Simulation summary

When cubic tungsten (Im$\bar{3}$m, no. 229) (compressive loading in the [110] direction, uniaxial stress state) is calculated with RPBE, the true compressive stress at 11.1% compression is 35.5 GPa, the true compressive stress at 12% compression is 35.2 GPa, the true compressive stress at 12.5% compression is 34.2 GPa, the true compressive stress at 13% compression is 32.2 GPa and the true compressive stress at 14% compression is 24.6 GPa.

We ran r²SCAN on Ir (Fm-3m) (in compression along [111], other stresses relaxed) and found that its true compressive stress at 0.8% compression is 5.51 GPa, its true compressive stress at 2% compression is 14.3 GPa, its true compressive stress at 4% compression is 30.3 GPa, its true compressive stress at 6% compression is 47.6 GPa and its true compressive stress at 8% compression is 66.0 GPa.

When cubic carbon (Fd$\bar{3}$m, no. 227) (compressive loading in the [110] direction, uniaxial stress state) is calculated with r²SCAN, the true compressive stress at 0.8% compression is 9.84 GPa, the true compressive stress at 2% compression is 25.5 GPa, the true compressive stress at 4% compression is 54.3 GPa, the true compressive stress at 6% compression is 86.8 GPa, the true compressive stress at 8% compression is 123.0 GPa and the true compressive stress at 10% compression is 163.6 GPa.

We ran r²SCAN on cubic gallium arsenide (F$\bar{4}$3m, no. 216) (compressive loading in the [111] direction, uniaxial stress state) and found that its true compressive stress at 12% compression is 17.4 GPa, its true compressive stress at 14% compression is 19.5 GPa, its true compressive stress at 16% compression is 21.9 GPa and its true compressive stress at 18% compression is 23.7 GPa.

When hexagonal silicon nitride (P6$_{3}$/m, no. 176) (beta-Si$_{3}$N$_{4}$ structure type, [0001] compression test, cell otherwise relaxed) is calculated with r²SCAN (remark: past the peak, where the crystal may have given way; past the first instability in r2SCAN), the true compressive stress at 26% compression is 249.5 GPa.

When monoclinic hafnium oxide (P2$_{1}$/c, no. 14) (baddeleyite cell with a < b < c and monoclinic angle 100°, compressed in the [010] direction, free to deform laterally and in shear) is calculated with r²SCAN, the true compressive stress at 0.8% compression is 2.09 GPa, the true compressive stress at 2% compression is 4.99 GPa, the true compressive stress at 4% compression is 10.1 GPa, the true compressive stress at 6% compression is 15.9 GPa, the true compressive stress at 8% compression is 22.2 GPa and the true compressive stress at 9% compression is 25.2 GPa.

We ran RPBE on WSi2 (I4/mmm) (C11b structure, in compression along [100], other stresses relaxed) and found that its true compressive stress at 0.8% compression is 3.08 GPa, its true compressive stress at 2% compression is 7.78 GPa, its true compressive stress at 4% compression is 15.9 GPa, its true compressive stress at 6% compression is 24.1 GPa, its true compressive stress at 8% compression is 32.1 GPa and its true compressive stress at 10% compression is 39.5 GPa.

We ran r²SCAN on rhombohedral lithium niobate (R3c, no. 161) (LiNbO$_{3}$ prototype, [10$\bar{1}$0] compression, all other stresses zero) and found that its true compressive stress at 0.8% compression is 1.43 GPa, its true compressive stress at 2% compression is 3.81 GPa, its true compressive stress at 4% compression is 7.99 GPa, its true compressive stress at 6% compression is 12.5 GPa, its true compressive stress at 8% compression is 17.4 GPa and its true compressive stress at 10% compression is 22.4 GPa.

When rhombohedral lithium tantalate (R3c, no. 161) (LiNbO$_{3}$ prototype, [2$\bar{1}$$\bar{1}$0] compression, all other stresses zero) is calculated with RPBE, the true compressive stress at 12% compression is 19.3 GPa, the true compressive stress at 13% compression is 19.1 GPa and the true compressive stress at 14% compression is 14.3 GPa.

We ran PBEsol on trigonal silica (P3$_{1}$21, no. 152) (α-quartz phase, under uniaxial compressive stress along [2$\bar{1}$$\bar{1}$0]) and found that its true compressive stress at 0.8% compression is 0.57 GPa, its true compressive stress at 2% compression is 1.36 GPa, its true compressive stress at 4% compression is 2.83 GPa, its true compressive stress at 6% compression is 4.34 GPa, its true compressive stress at 8% compression is 5.92 GPa and its true compressive stress at 10% compression is 7.51 GPa.

We ran r²SCAN on hexagonal silicon carbide (P6$_{3}$mc, no. 186) (4H structure, compressive strain applied along [0001], other strain components free to relax) and found that its true compressive stress at 0.8% compression is 4.63 GPa, its true compressive stress at 2% compression is 11.8 GPa, its true compressive stress at 4% compression is 24.3 GPa, its true compressive stress at 6% compression is 37.1 GPa, its true compressive stress at 8% compression is 50.2 GPa and its true compressive stress at 10% compression is 62.9 GPa.

We ran RPBE on Al (Fm-3m) (in compression along [111], other stresses relaxed) and found that its true compressive stress at 12% compression is 12.2 GPa and its true compressive stress at 13% compression is 12.7 GPa.

We ran PBEsol on Si (Fd-3m) (in compression along [111], other stresses relaxed) and found that its true compressive stress at 12% compression is 18.6 GPa, its true compressive stress at 14% compression is 20.6 GPa, its true compressive stress at 16% compression is 22.0 GPa, its true compressive stress at 18% compression is 22.1 GPa, its true compressive stress at 19% compression is 22.0 GPa and its true compressive stress at 20% compression is 20.4 GPa.

We ran RPBE on hexagonal tantalum nitride (P$\bar{6}$m2, no. 187) (WC prototype, [10$\bar{1}$0] compression, all other stresses zero) and found that its true compressive stress at 12% compression is 78.7 GPa, its true compressive stress at 14% compression is 90.5 GPa, its true compressive stress at 16% compression is 98.3 GPa, its true compressive stress at 16.6% compression is 99.2 GPa and its true compressive stress at 18% compression is 96.3 GPa.